a collision-limit estimate on PBE0-D3(BJ) predicts that the gas-phase reaction SiH2(NHtBu)2 → SiH2(NHtBu) + NHtBu (remark: not checked against measurements) has an upper bound on log10(k∞/s⁻¹) at 200 °C of -23.0, an upper bound on log10(k∞/s⁻¹) at 300 °C of -15.3 and an upper bound on log10(k∞/s⁻¹) at 400 °C of -9.9. a collision-limit estimate on r²SCAN-D4//PBE0-D3(BJ) gives the gas-phase reaction SnMe2(NH2)2 → SnMe2(NH2) + NH2 (remark: not checked against measurements) an upper bound on log10(k∞/s⁻¹) at 200 °C of -13.5, an upper bound on log10(k∞/s⁻¹) at 300 °C of -7.9 and an upper bound on log10(k∞/s⁻¹) at 400 °C of -4.0. a collision-limit estimate on ωB97M-V//PBE0-D3(BJ) gives the gas-phase reaction GeCp2 → GeCp + Cp (remark: not checked against measurements) an upper bound on log10(k∞/s⁻¹) at 200 °C of -10.3, an upper bound on log10(k∞/s⁻¹) at 300 °C of -5.1 and an upper bound on log10(k∞/s⁻¹) at 400 °C of -1.4. a collision-limit estimate on ωB97M-V//PBE0-D3(BJ) predicts that the gas-phase reaction [In(OtBu)3]2 → 2 In(OtBu)3 (remark: not checked against measurements) has an upper bound on log10(k∞/s⁻¹) at 200 °C of -6.4, an upper bound on log10(k∞/s⁻¹) at 300 °C of -1.6 and an upper bound on log10(k∞/s⁻¹) at 400 °C of 1.7. a collision-limit estimate on ωB97M-V//PBE0-D3(BJ) gives the gas-phase reaction Ag(OMe) → Ag + OMe (remark: not checked against measurements) an upper bound on log10(k∞/s⁻¹) at 200 °C of -3.6, an upper bound on log10(k∞/s⁻¹) at 300 °C of -0.3 and an upper bound on log10(k∞/s⁻¹) at 400 °C of 2.1. a collision-limit estimate on ωB97M-V//PBE0-D3(BJ) predicts that the gas-phase reaction SnF → Sn + F (remark: not checked against measurements; spin-orbit coupling is treated only roughly) has an upper bound on log10(k∞/s⁻¹) at 200 °C of -36.9, an upper bound on log10(k∞/s⁻¹) at 300 °C of -28.0 and an upper bound on log10(k∞/s⁻¹) at 400 °C of -21.6. a collision-limit estimate on r²SCAN-D4//PBE0-D3(BJ) predicts that the gas-phase reaction GaCl3(NMe3) → GaCl3 + NMe3 (remark: not checked against measurements) has an upper bound on log10(k∞/s⁻¹) at 200 °C of 1.4, an upper bound on log10(k∞/s⁻¹) at 300 °C of 4.4 and an upper bound on log10(k∞/s⁻¹) at 400 °C of 6.5. a collision-limit estimate on ωB97M-V//PBE0-D3(BJ) predicts that the gas-phase reaction BiMe2(SH) → BiMe2 + SH (remark: not checked against measurements) has an upper bound on log10(k∞/s⁻¹) at 200 °C of -9.8, an upper bound on log10(k∞/s⁻¹) at 300 °C of -5.1 and an upper bound on log10(k∞/s⁻¹) at 400 °C of -1.8. a collision-limit estimate on r²SCAN-D4//PBE0-D3(BJ) gives the gas-phase reaction W(OEt)6 → W(OEt)5 + OEt (remark: not checked against measurements) an upper bound on log10(k∞/s⁻¹) at 200 °C of -14.8, an upper bound on log10(k∞/s⁻¹) at 300 °C of -8.5 and an upper bound on log10(k∞/s⁻¹) at 400 °C of -4.1. a collision-limit estimate on ωB97M-V//PBE0-D3(BJ) predicts that the gas-phase reaction Rh(MeCp)(chd) → Rh(chd) + MeCp (chd: 1,3-cyclohexadiene) (remark: not checked against measurements; unsure, as CCSD(T) disagrees; a structure keeps a stray imaginary mode) has an upper bound on log10(k∞/s⁻¹) at 200 °C of -26.0, an upper bound on log10(k∞/s⁻¹) at 300 °C of -17.8 and an upper bound on log10(k∞/s⁻¹) at 400 °C of -12.0. a collision-limit estimate on r²SCAN-D4//PBE0-D3(BJ) gives the gas-phase reaction HfCp2(NEtMe)2 → HfCp2(NEtMe) + NEtMe (remark: not checked against measurements) an upper bound on log10(k∞/s⁻¹) at 200 °C of -10.3, an upper bound on log10(k∞/s⁻¹) at 300 °C of -4.9 and an upper bound on log10(k∞/s⁻¹) at 400 °C of -1.1. a collision-limit estimate on CCSD(T)//PBE0-D3(BJ) predicts that the gas-phase reaction Ti(tBu)(OMe)3 → Ti(OMe)3 + tBu (remark: not checked against measurements) has an upper bound on log10(k∞/s⁻¹) at 200 °C of -2.4, an upper bound on log10(k∞/s⁻¹) at 300 °C of 1.9 and an upper bound on log10(k∞/s⁻¹) at 400 °C of 4.8. a collision-limit estimate on ωB97M-V//PBE0-D3(BJ) predicts that the gas-phase reaction RhCp(CO)(thf) → RhCp(thf) + CO (thf: tetrahydrofuran) (remark: not checked against measurements; unsure, as CCSD(T) disagrees) has an upper bound on log10(k∞/s⁻¹) at 200 °C of -1.9, an upper bound on log10(k∞/s⁻¹) at 300 °C of 1.7 and an upper bound on log10(k∞/s⁻¹) at 400 °C of 4.2. a collision-limit estimate on PBE0-D3(BJ) gives the gas-phase reaction MoO2(tBu-amd)2 → MoO(tBu-amd)2 + O (tBu-amd: N,N'-di-tert-butylacetamidinato) (remark: not checked against measurements; the functionals disagree widely) an upper bound on log10(k∞/s⁻¹) at 200 °C of -37.6, an upper bound on log10(k∞/s⁻¹) at 300 °C of -28.1 and an upper bound on log10(k∞/s⁻¹) at 400 °C of -21.3. a collision-limit estimate on r²SCAN-D4//PBE0-D3(BJ) predicts that the gas-phase reaction MnCl(CO)5 → MnCl(CO)4 + CO (remark: not checked against measurements) has an upper bound on log10(k∞/s⁻¹) at 200 °C of 4.6, an upper bound on log10(k∞/s⁻¹) at 300 °C of 7.1 and an upper bound on log10(k∞/s⁻¹) at 400 °C of 8.7. a collision-limit estimate on ωB97M-V//PBE0-D3(BJ) gives the gas-phase reaction ZrBr3 → ZrBr2 + Br (remark: not checked against measurements; a ground state's spin is unsure) an upper bound on log10(k∞/s⁻¹) at 200 °C of -30.8, an upper bound on log10(k∞/s⁻¹) at 300 °C of -22.5 and an upper bound on log10(k∞/s⁻¹) at 400 °C of -16.6. a collision-limit estimate on CCSD(T)//PBE0-D3(BJ) predicts that the gas-phase reaction AlH3(py) → AlH3 + pyridine (py: pyridine) (remark: not checked against measurements) has an upper bound on log10(k∞/s⁻¹) at 200 °C of 2.7, an upper bound on log10(k∞/s⁻¹) at 300 °C of 5.1 and an upper bound on log10(k∞/s⁻¹) at 400 °C of 6.8. a collision-limit estimate on ωB97M(2)//PBE0-D3(BJ) predicts that the gas-phase reaction BCl3(OMe2) → BCl3 + Me2O (remark: not checked against measurements) has an upper bound on log10(k∞/s⁻¹) at 200 °C of 12.1. a collision-limit estimate on ωB97M(2)//PBE0-D3(BJ) gives the gas-phase reaction TaHF4 → TaHF3 + F (remark: not checked against measurements) an upper bound on log10(k∞/s⁻¹) at 200 °C of -46.6, an upper bound on log10(k∞/s⁻¹) at 300 °C of -35.3 and an upper bound on log10(k∞/s⁻¹) at 400 °C of -27.4. a collision-limit estimate on r²SCAN-D4//PBE0-D3(BJ) gives the gas-phase reaction W(PF3)6 → W(PF3)5 + PF3 (remark: not checked against measurements) an upper bound on log10(k∞/s⁻¹) at 200 °C of -2.3, an upper bound on log10(k∞/s⁻¹) at 300 °C of 1.8 and an upper bound on log10(k∞/s⁻¹) at 400 °C of 4.6. a collision-limit estimate on PBE0-D3(BJ) predicts that the gas-phase reaction Si(OH)(OtBu)3 → Si(OtBu)3 + OH (remark: not checked against measurements) has an upper bound on log10(k∞/s⁻¹) at 200 °C of -42.2, an upper bound on log10(k∞/s⁻¹) at 300 °C of -31.6 and an upper bound on log10(k∞/s⁻¹) at 400 °C of -24.2. a collision-limit estimate on ωB97M(2)//PBE0-D3(BJ) predicts that the gas-phase reaction [Al(vinyl)Cl2]2 → 2 Al(vinyl)Cl2 (remark: not checked against measurements) has an upper bound on log10(k∞/s⁻¹) at 200 °C of 6.4, an upper bound on log10(k∞/s⁻¹) at 300 °C of 8.7 and an upper bound on log10(k∞/s⁻¹) at 400 °C of 10.3. a collision-limit estimate on ωB97M-V//PBE0-D3(BJ) gives the gas-phase reaction NbF4Br → NbF4 + Br (remark: not checked against measurements) an upper bound on log10(k∞/s⁻¹) at 200 °C of -12.6, an upper bound on log10(k∞/s⁻¹) at 300 °C of -7.5 and an upper bound on log10(k∞/s⁻¹) at 400 °C of -3.9. a collision-limit estimate on PBE0-D3(BJ) predicts that the gas-phase reaction InMe2(iPr) → InMe2 + iPr (remark: not checked against measurements) has an upper bound on log10(k∞/s⁻¹) at 200 °C of -4.2, an upper bound on log10(k∞/s⁻¹) at 300 °C of -0.1 and an upper bound on log10(k∞/s⁻¹) at 400 °C of 2.7. a collision-limit estimate on CCSD(T)//PBE0-D3(BJ) gives the gas-phase reaction YCl2(OiPr) → YCl2 + OiPr (remark: not checked against measurements) an upper bound on log10(k∞/s⁻¹) at 200 °C of -37.5, an upper bound on log10(k∞/s⁻¹) at 300 °C of -27.7 and an upper bound on log10(k∞/s⁻¹) at 400 °C of -20.8. a collision-limit estimate on r²SCAN-D4//PBE0-D3(BJ) predicts that the gas-phase reaction BeEt2 → BeEt + Et (remark: not checked against measurements) has an upper bound on log10(k∞/s⁻¹) at 200 °C of -16.8, an upper bound on log10(k∞/s⁻¹) at 300 °C of -10.5 and an upper bound on log10(k∞/s⁻¹) at 400 °C of -6.1. a collision-limit estimate on r²SCAN-D4//PBE0-D3(BJ) gives the gas-phase reaction SiMe(OMe)3 → Si(OMe)3 + Me (remark: not checked against measurements) an upper bound on log10(k∞/s⁻¹) at 200 °C of -23.1, an upper bound on log10(k∞/s⁻¹) at 300 °C of -15.9 and an upper bound on log10(k∞/s⁻¹) at 400 °C of -10.8. a collision-limit estimate on CCSD(T)//PBE0-D3(BJ) gives the gas-phase reaction MoF3(OH)2 → MoF2(OH)2 + F (remark: not checked against measurements) an upper bound on log10(k∞/s⁻¹) at 200 °C of -29.0, an upper bound on log10(k∞/s⁻¹) at 300 °C of -20.8 and an upper bound on log10(k∞/s⁻¹) at 400 °C of -15.1. a collision-limit estimate on r²SCAN-D4//PBE0-D3(BJ) gives the gas-phase reaction InMe → In + Me (remark: not checked against measurements; spin-orbit coupling is treated only roughly) an upper bound on log10(k∞/s⁻¹) at 200 °C of -6.3, an upper bound on log10(k∞/s⁻¹) at 300 °C of -2.4 and an upper bound on log10(k∞/s⁻¹) at 400 °C of 0.2. a collision-limit estimate on PBE0-D3(BJ) gives the gas-phase reaction ReCp(CO)2(CNMe) → ReCp(CO)2 + CNMe (CNMe: methyl isocyanide) (remark: not checked against measurements) an upper bound on log10(k∞/s⁻¹) at 200 °C of -15.6, an upper bound on log10(k∞/s⁻¹) at 300 °C of -9.7 and an upper bound on log10(k∞/s⁻¹) at 400 °C of -5.7. a collision-limit estimate on r²SCAN-D4//PBE0-D3(BJ) predicts that the gas-phase reaction WCl(OiPr)5 → WCl(OiPr)4 + OiPr (remark: not checked against measurements) has an upper bound on log10(k∞/s⁻¹) at 200 °C of -15.6, an upper bound on log10(k∞/s⁻¹) at 300 °C of -9.2 and an upper bound on log10(k∞/s⁻¹) at 400 °C of -4.6. a collision-limit estimate on PBE0-D3(BJ) gives the gas-phase reaction [Ti(OMe)4]2 → 2 Ti(OMe)4 (remark: not checked against measurements) an upper bound on log10(k∞/s⁻¹) at 200 °C of 11.1 and an upper bound on log10(k∞/s⁻¹) at 300 °C of 12.6.